Computed values

Formula  Case  Theory  Remark  Result
F-terminated wurtzite ZnO(101̄0) with 11.9 F/nm²  ligand transfer F* + In(CH3)3 → CH3* + InF(CH3)2, which hands CH3 to a top Zn atom (originally bonded to 4 F and 1 O), lateral cell area of 1.34 nm²  rev-vdW-DF2//r2SCAN+rVV10  not checked against measurements; the surface is metastable, as it has a lower form  ΔE of the deepest bound state found vs. the separated reactants -1.62 eV; reaction energy from the most stable bound state found to the separated products 1.79 eV
MgF₂(110) surface  ligand transfer F* + SiCl(CH3)3 → Cl* + SiF(CH3)3, which hands Cl to a top Mg atom (originally bonded to 5 F), lateral cell area of 1.58 nm²  ωB97M-V//r2SCAN+rVV10  not checked against measurements  ΔE of the deepest bound state found vs. the separated reactants -1.44 eV
ScF₃(100) surface at a six-coordinate site  ligand transfer F* + HCl → Cl* + HF, which hands Cl to a top Sc atom (originally bonded to 6 F), lateral cell area of 1.62 nm²  RPBE//r2SCAN+rVV10  not checked against measurements  ΔE of the deepest bound state found vs. the separated reactants -0.49 eV; reaction energy from the most stable bound state found to the separated products 0.77 eV
ZnF2(110)  ligand transfer F* + SiBr4 → Br* + SiFBr3, which hands Br to a top Zn atom (originally bonded to 5 F), 1.65 nm² cell  ωB97M-V//r2SCAN+rVV10  not checked against measurements  ΔE of the deepest bound state found vs. the separated reactants -1.82 eV; reaction energy from the most stable bound state found to the separated products 0.84 eV
YF₃(010) surface  ligand transfer F* + BCl3 → Cl* + BFCl2, which hands Cl to a top Y atom (originally bonded to 8 F), lateral cell area of 1.66 nm²  RPBE//r2SCAN+rVV10  not checked against measurements  ΔE of the deepest bound state found vs. the separated reactants -0.09 eV; reaction energy from the most stable bound state found to the separated products -0.15 eV
HfF₄(100) surface  ligand transfer F* + SiBr4 → Br* + SiFBr3, which hands Br to a top Hf atom (originally bonded to 6 F), lateral cell area of 1.52 nm²  r2SCAN+rVV10  not checked against measurements  ΔE of the deepest bound state found vs. the separated reactants -0.92 eV
GaF3(01-12) at its sixfold site  ligand transfer F* + TiCl4 → Cl* + TiFCl3, which hands Cl to a top Ga atom (originally bonded to 6 F), 2.01 nm² cell  ωB97M-V//r2SCAN+rVV10  not checked against measurements  ΔE of the deepest bound state found vs. the separated reactants -2.07 eV; reaction energy from the most stable bound state found to the separated products 1.75 eV
fluorinated β-Ga2O3(010), with 11.6 F per nm²  ligand transfer F* + SiBr4 → Br* + SiFBr3, which hands Br to a top Ga atom (originally bonded to 3 F and 2 O), 1.37 nm² cell  HSE06-D3(BJ)//r2SCAN+rVV10  not checked against measurements; the surface is metastable, as it has a lower form  ΔE of the deepest bound state found vs. the separated reactants -2.00 eV; reaction energy from the most stable bound state found to the separated products 0.80 eV
fluorinated α-Al2O3(0001), with 10.2 F per nm²  ligand transfer F* + HCl → Cl* + HF, which hands Cl to a top Al atom (originally bonded to 2 O and 2 F), 1.37 nm² cell  HSE06-D3(BJ)//r2SCAN+rVV10  not checked against measurements; the starting site has a lower form  ΔE of the deepest bound state found vs. the separated reactants -0.64 eV; reaction energy from the most stable bound state found to the separated products 0.72 eV
LaF3(0001)  ligand transfer F* + SiHCl(CH3)2 → Cl* + SiHF(CH3)2, which hands Cl to a top La atom (originally bonded to 9 F), 1.33 nm² cell  r2SCAN+rVV10  not checked against measurements  ΔE of the deepest bound state found vs. the separated reactants -1.31 eV; reaction energy from the most stable bound state found to the separated products 0.76 eV
α-AlF₃(112̄0)  ligand transfer F* + SiHCl(CH3)2 → Cl* + SiHF(CH3)2, which hands Cl to a top Al atom (originally bonded to 5 F), lateral cell area of 1.39 nm²  r2SCAN+rVV10  not checked against measurements  ΔE of the deepest bound state found vs. the separated reactants -1.57 eV
CaF₂(111) surface  ligand transfer F* + HCl → Cl* + HF, which hands Cl to a top Ca atom (originally bonded to 7 F), lateral cell area of 1.52 nm²  RPBE//r2SCAN+rVV10  not checked against measurements  ΔE of the deepest bound state found vs. the separated reactants -0.33 eV; reaction energy from the most stable bound state found to the separated products 0.34 eV
fluorinated m-HfO₂(1̄11) with 18.3 F/nm²  ligand transfer F* + TiCl4 → Cl* + TiFCl3, which hands Cl to a top Hf atom (originally bonded to 5 F and 3 O), lateral cell area of 1.31 nm²  RPBE//r2SCAN+rVV10  not checked against measurements; the starting site has a lower form; the surface is metastable, as it has a lower form  ΔE of the deepest bound state found vs. the separated reactants 0.69 eV
InF3(01-12)  ligand transfer F* + AlCl(CH3)2 → CH3* + AlFCl(CH3), which hands CH3 to a top In atom (originally bonded to 6 F), 1.17 nm² cell  rev-vdW-DF2//r2SCAN+rVV10  not checked against measurements  ΔE of the deepest bound state found vs. the separated reactants -2.99 eV; reaction energy from the most stable bound state found to the separated products 2.41 eV